HSE06 predicts that orthorhombic Pca2_1 Hf<sub>0.5</sub>Zr<sub>0.5</sub>O<sub>2</sub> with La and Y on 6.25% and 6.25% of the cation sites and compensating V_O on 3.12% of the O sites (zero stress, single Hf<sub>14</sub>Zr<sub>14</sub>La<sub>2</sub>Y<sub>2</sub>O<sub>62</sub> SQS, single domain, axis 1 ∥ long axis, axis 3 ∥ P (fluorite reference)) (remark: not checked against measurements) has a piezoelectric charge constant d33 of -0.9 pm/V, a piezoelectric charge constant d31 of -1.4 pm/V, a piezoelectric charge constant d32 of -1.7 pm/V, a piezoelectric charge constant d15 of 1.1 pm/V, a piezoelectric charge constant d24 of 8.2 pm/V and a d33,f (clamped film, along c) of -1.85 pm/V.
r2SCAN+rVV10 predicts that polar orthorhombic (Pca21) ZrO2 with Tm on 6.25% of the cation sites and compensating vacancies on 1.56% of the O sites (stress-free, one quasi-random Zr30Tm2O63 cell, single domain, axis 1 the long one and 3 along the polarization as counted from fluorite) (remark: not checked against measurements) has a piezoelectric charge constant d33 of -2.4 pm/V, a piezoelectric charge constant d31 of -1.3 pm/V, a piezoelectric charge constant d32 of -3.4 pm/V, a piezoelectric charge constant d15 of -2.2 pm/V, a piezoelectric charge constant d24 of 8.7 pm/V and a d33,f (clamped film, along c) of -3.97 pm/V.
HSE06 gives wz-AlN alloyed with As at an anion fraction of 2.08% (σ = 0, Al<sub>48</sub>N<sub>47</sub>As supercell, monodomain) (remark: the same calculation in r2SCAN+rVV10 missed its lab check) a piezoelectric charge constant d33 of 5.4 pm/V, a piezoelectric charge constant d31 of -2.2 pm/V, a piezoelectric charge constant d15 of -2.7 pm/V and a d33,f (clamped film, along c) of 4.18 pm/V.
HSE06 predicts that polar orthorhombic (Pca21) Hf0.5Zr0.5O2 with Sc on 6.25% of the cation sites and H on 3.12% of the anion sites (stress-free, one quasi-random Hf15Zr15Sc2O62H2 cell, single domain, axis 1 the long one and 3 along the polarization as counted from fluorite) (remark: not checked against measurements) has a piezoelectric charge constant d33 of -1.3 pm/V, a piezoelectric charge constant d31 of -3.7 pm/V, a piezoelectric charge constant d32 of -2.1 pm/V, a piezoelectric charge constant d15 of -3.5 pm/V, a piezoelectric charge constant d24 of 5.6 pm/V and a d33,f (clamped film, along c) of -2.94 pm/V.
HSE06 predicts that wurtzite ZnO with Co on 8.33% of the cation sites (stress-free, one quasi-random Zn44Co4O48 cell, single domain) (remark: the same calculation in r2SCAN+rVV10 missed its lab check) has a piezoelectric charge constant d33 of 9.9 pm/V, a piezoelectric charge constant d31 of -4.8 pm/V, a piezoelectric charge constant d15 of -10.1 pm/V and a d33,f (clamped film, along c) of 5.24 pm/V.
HSE06 predicts that GaN (wurtzite), Be content 8.33% and Hf content 8.33% of cation sites (no applied stress, one SQS realization with cell contents Ga<sub>40</sub>Be<sub>4</sub>Hf<sub>4</sub>N<sub>48</sub>, uniformly poled (one domain)) (remark: the same calculation in r2SCAN+rVV10 missed its lab check) has a piezoelectric charge constant d33 of 3.9 pm/V, a piezoelectric charge constant d31 of -1.8 pm/V, a piezoelectric charge constant d15 of -2.7 pm/V and a d33,f (clamped film, along c) of 2.81 pm/V.
HSE06 gives Hf<sub>0.75</sub>Zr<sub>0.25</sub>O<sub>2</sub>:Ti (Pca2₁, Ti on 6.25% of cation sites) (zero stress, single Hf<sub>23</sub>Zr<sub>7</sub>Ti<sub>2</sub>O<sub>64</sub> SQS, single domain, axis 1 ∥ long axis, axis 3 ∥ P (fluorite reference)) (remark: not checked against measurements) a piezoelectric charge constant d33 of -2.4 pm/V, a piezoelectric charge constant d31 of -9.4 pm/V, a piezoelectric charge constant d32 of -2.0 pm/V, a piezoelectric charge constant d15 of -7.9 pm/V, a piezoelectric charge constant d24 of 4.9 pm/V and a d33,f (clamped film, along c) of -4.56 pm/V.
LDA predicts that La/V co-substituted Pca2₁ HfO<sub>2</sub> (La on 6.25% of cation sites, V on 6.25% of cation sites) (zero stress, single Hf<sub>28</sub>La<sub>2</sub>V<sub>2</sub>O<sub>64</sub> SQS, single domain, axis 1 ∥ long axis, axis 3 ∥ P (fluorite reference)) (remark: not checked against measurements; uncertain, as one strain is very soft; functionals disagree widely) has a piezoelectric charge constant d33 of -4.2 pm/V.
HSE06 predicts that wurtzite ZnO doped with Al (4.17% of cation sites), charge-compensated by cation vacancies (2.08% of cation sites) (no applied stress, one SQS realization with cell contents Zn<sub>45</sub>Al<sub>2</sub>O<sub>48</sub>, uniformly poled (one domain)) (remark: the same calculation in r2SCAN+rVV10 missed its lab check) has a piezoelectric charge constant d33 of 10.2 pm/V, a piezoelectric charge constant d31 of -4.8 pm/V, a piezoelectric charge constant d15 of -10.1 pm/V and a d33,f (clamped film, along c) of 5.70 pm/V.
LDA gives Hf<sub>0.25</sub>Zr<sub>0.75</sub>O<sub>2</sub> (polar orthorhombic Pca2₁) doped with Y on 6.25% of the cation sublattice and charge-balanced by vacancies on 1.56% of O sites (zero stress, single Zr<sub>23</sub>Hf<sub>7</sub>Y<sub>2</sub>O<sub>63</sub> SQS, single domain, axis 1 ∥ long axis, axis 3 ∥ P (fluorite reference)) (remark: not checked against measurements) a piezoelectric charge constant d33 of -3.3 pm/V, a piezoelectric charge constant d31 of 0.3 pm/V, a piezoelectric charge constant d32 of -3.0 pm/V, a piezoelectric charge constant d15 of -1.1 pm/V, a piezoelectric charge constant d24 of 8.9 pm/V and a d33,f (clamped film, along c) of -4.24 pm/V.
HSE06 predicts that wurtzite Zn<sub>0.67</sub>Mg<sub>0.33</sub>O doped with Ga (8.33% of cation sites), charge-compensated by cation vacancies (4.17% of cation sites) (no applied stress, one SQS realization with cell contents Zn<sub>26</sub>Mg<sub>16</sub>Ga<sub>4</sub>O<sub>48</sub>, uniformly poled (one domain)) (remark: the same calculation in r2SCAN+rVV10 missed its lab check) has a piezoelectric charge constant d33 of 18.6 pm/V, a piezoelectric charge constant d31 of -7.5 pm/V, a piezoelectric charge constant d15 of -8.8 pm/V and a d33,f (clamped film, along c) of 9.86 pm/V.
LDA predicts that polar orthorhombic (Pca21) HfO2 with Mg on 3.12% of the cation sites, compensating vacancies on 1.56% of the O sites and uncompensated vacancies on 3.12% of the O sites (stress-free, one quasi-random Hf31MgO61 cell, single domain, axis 1 the long one and 3 along the polarization as counted from fluorite) (remark: not checked against measurements) has a piezoelectric charge constant d33 of -3.3 pm/V, a piezoelectric charge constant d31 of -0.9 pm/V, a piezoelectric charge constant d32 of -1.8 pm/V, a piezoelectric charge constant d15 of -1.5 pm/V, a piezoelectric charge constant d24 of 7.7 pm/V and a d33,f (clamped film, along c) of -4.26 pm/V.